non-crystalline HfO₂ with 6.7 surface OH groups per square nanometer, reaction [C6H6N]* + InMe3 → Me* + [C6H6N]InMe2 (InMe3 = trimethylindium) at a full inhibitor layer of aniline (bound by aniline + OH* → C6H6N* + H2O; 4.2 per nm²), in-plane cell area 1.19 nm², pressure of the gas 10 Pa; transition-state theory on r2SCAN+rVV10 (remark: not checked against measurements; one patch of a glass that a learned potential made; with estimated vibrations); log10 of the net rate per site in s⁻¹ at 150 °C, ignoring competing reactions -16.3; log10 of the net rate per site in s⁻¹ at 250 °C, ignoring competing reactions -13.8; log10 of the net rate per site in s⁻¹ at 350 °C, ignoring competing reactions -12.1
bare (110) face of tungsten, reaction CH3S* → CH3* + S* at a full inhibitor layer of methanethiol (bound by MeSH → CH3S* + ½ H2; 8.1 per nm²), slab cell with a surface area of 1.48 nm²; transition-state theory on optB88-vdW//r2SCAN+rVV10 (remark: r2SCAN+rVV10 missed its lab check on layers' densities and losses; a higher saddle may lie on the way; other bonds change too; the product can fall back, so it assumes a further step that takes 1 s; the products may lie far above their lowest places; with estimated vibrations); log10 of the net rate per site in s⁻¹ at 150 °C, ignoring competing reactions -2.3; log10 of the net rate per site in s⁻¹ at 250 °C, ignoring competing reactions -1.9; log10 of the net rate per site in s⁻¹ at 350 °C, ignoring competing reactions -1.7; log10 of the net rate per site in s⁻¹ at 450 °C, ignoring competing reactions -1.5
bare TiN(100) slab, reaction [C4H7O]* + Mo(CO)6 → [C4H7O]Mo(CO)5* + CO at a full inhibitor layer of butanal (bound by butanal → C4H7O* + ½ H2; 5.6 per nm²), less one molecule per cell,, in-plane cell area 1.78 nm², pressure of the gas 10 Pa; transition-state theory on r2SCAN+rVV10 (remark: not checked against measurements; an unconfirmed saddle; with estimated vibrations); log10 of the net rate per site in s⁻¹ at 150 °C, ignoring competing reactions -19.2; log10 of the net rate per site in s⁻¹ at 250 °C, ignoring competing reactions -15.9; log10 of the net rate per site in s⁻¹ at 350 °C, ignoring competing reactions -13.6
bare (0001) face of ruthenium, reaction Ru(acac)3 → Ru(acac)2* + acac* (Ru(acac)3 = tris(acetylacetonato)ruthenium) at a full inhibitor layer of aniline (bound by aniline → C6H6N* + ½ H2; 1.9 per nm²), less one molecule per cell,, in-plane cell area 1.57 nm², pressure of the gas 10 Pa; transition-state theory on r2SCAN+rVV10 (remark: not checked against measurements; the product can fall back, so it assumes a further step that takes 1 s; with estimated vibrations); log10 of the net rate per site in s⁻¹ at 150 °C, ignoring competing reactions -7.9; log10 of the net rate per site in s⁻¹ at 250 °C, ignoring competing reactions -6.0; log10 of the net rate per site in s⁻¹ at 350 °C, ignoring competing reactions -4.8
bare (111) face of copper, reaction HfCp2Me2 → HfC11H13* + CH3* (HfCp2Me2 = bis(cyclopentadienyl)dimethylhafnium) at a full inhibitor layer of pyridine (bound by pyridine → C5H4N* + ½ H2; 4.7 per nm²), in-plane cell area 1.48 nm², pressure of the gas 10 Pa; transition-state theory on rev-vdW-DF2//r2SCAN+rVV10 (remark: not checked against measurements; a structure isn't fully relaxed; a surface atom is drawn up, over an unknown barrier; from a constrained structure, not a true saddle; the final products' energy is unknown; the inhibitors move aside, over an unknown barrier; with estimated vibrations); log10 of the net rate per site in s⁻¹ at 150 °C, ignoring competing reactions -55.1; log10 of the net rate per site in s⁻¹ at 250 °C, ignoring competing reactions -44.9; log10 of the net rate per site in s⁻¹ at 350 °C, ignoring competing reactions -38.0
bare cubic TaN(100), distorted, reaction Mo(cht)(CO)3 → MoC10H8O3* (in which its C bonds to the surface's N; Mo(cht)(CO)3 = tricarbonyl(cycloheptatriene)molybdenum), 1.54 nm² cell, gas at 10 Pa; transition-state theory on optB88-vdW//r2SCAN+rVV10 (remark: r2SCAN+rVV10 missed its lab check on sticking probabilities; a structure isn't fully relaxed; its electronic state is in doubt; the adsorbed molecule has a nearly broken bond; the ideal slab's distortion is peculiar to this cell; the product can fall back, so it assumes a further step that takes 1 s; with estimated vibrations); log10 of the net rate per site in s⁻¹ at 150 °C, ignoring competing reactions -6.7; log10 of the net rate per site in s⁻¹ at 250 °C, ignoring competing reactions -2.9; log10 of the net rate per site in s⁻¹ at 350 °C, ignoring competing reactions -1.7; log10 of the net rate per site in s⁻¹ at 450 °C, ignoring competing reactions -1.5
non-crystalline SiO₂ with 4.1 surface OH groups per square nanometer, reaction O-H* + HfCp(NMe2)3 → O-Hf(C5H5)(NMe2)2* + HNMe2 (HfCp(NMe2)3 = (cyclopentadienyl)tris(dimethylamido)hafnium) at a full inhibitor layer of (dimethylamino)dimethyl(octyl)silane (bound by SiMe2(nOct)(NMe2) + H* → SiC10H23* + C2H7N; 2.8 per nm²), less one molecule per cell,, in-plane cell area 1.45 nm², pressure of the gas 10 Pa; transition-state theory on rev-vdW-DF2//r2SCAN+rVV10 (remark: not checked against measurements; an unconfirmed saddle; one patch of a glass that a learned potential made; the reference layer relaxed to a lower form; the separated products may be too high; the slab has a lower form; with estimated vibrations); log10 of the net rate per site in s⁻¹ at 150 °C, ignoring competing reactions -11.2; log10 of the net rate per site in s⁻¹ at 250 °C, ignoring competing reactions -10.2; log10 of the net rate per site in s⁻¹ at 350 °C, ignoring competing reactions -9.5
NH₂- and H-passivated Si(100)-(2×1) with one of each on every dimer and the NH₂ groups lined up on a single side of the row, reaction [C4H9S]* + Hf(NMe2)4 → NMe2* + [C4H9S]Hf(NMe2)3 (Hf(NMe2)4 = tetrakis(dimethylamido)hafnium) at a full inhibitor layer of butanethiol (bound by BuSH + NH2* → C4H9S* + NH3; 3.4 per nm²), less one molecule per cell,, in-plane cell area 1.18 nm², pressure of the gas 10 Pa; transition-state theory on HSE06-D3(BJ)//r2SCAN+rVV10 (remark: not checked against measurements; from a constrained structure, not a true saddle; the separated products may be too high; with estimated vibrations); log10 of the net rate per site in s⁻¹ at 150 °C, ignoring competing reactions -8.8; log10 of the net rate per site in s⁻¹ at 250 °C, ignoring competing reactions -8.4; log10 of the net rate per site in s⁻¹ at 350 °C, ignoring competing reactions -8.1
bare (110) face of molybdenum, reaction MoCl5 → MoCl4* + Cl* at a full inhibitor layer of pinacolborane (bound by HBpin → BC6H12O2* + ½ H2; 2.6 per nm²), in-plane cell area 1.54 nm², pressure of the gas 10 Pa; transition-state theory on optB88-vdW//r2SCAN+rVV10 (remark: not checked against measurements; each molecule is taken to wait as the bound ion; from a constrained structure, not a true saddle; other bonds change too; the adsorbed precursor is ionized, so this holds only at about one per cell; the top may be a constrained point on the way into the layer; with estimated vibrations); log10 of the net rate per site in s⁻¹ at 250 °C, ignoring competing reactions -6.5; log10 of the net rate per site in s⁻¹ at 400 °C, ignoring competing reactions -2.3; log10 of the net rate per site in s⁻¹ at 550 °C, ignoring competing reactions -0.4
hydroxylated (0001) surface of hexagonal La₂O₃ with 10.0 OH groups per nm², reaction Ru(tmm)(CO)3 → RuC7H6O3* (in which the surface's O-H bond parts; Ru(tmm)(CO)3 = tricarbonyl(trimethylenemethane)ruthenium) at a full inhibitor layer of aniline (bound by aniline + OH* → C6H6N* + H2O; 3.3 per nm²), in-plane cell area 1.20 nm², pressure of the gas 10 Pa; transition-state theory on optB88-vdW//r2SCAN+rVV10 (remark: not checked against measurements; includes a rearrangement of the surface; other bonds change too; the inhibitors move aside, over an unknown barrier; the slab has a lower form; the surface has many forms, and lower ones may exist; with estimated vibrations); log10 of the net rate per site in s⁻¹ at 150 °C, ignoring competing reactions -13.3; log10 of the net rate per site in s⁻¹ at 250 °C, ignoring competing reactions -11.0; log10 of the net rate per site in s⁻¹ at 350 °C, ignoring competing reactions -10.2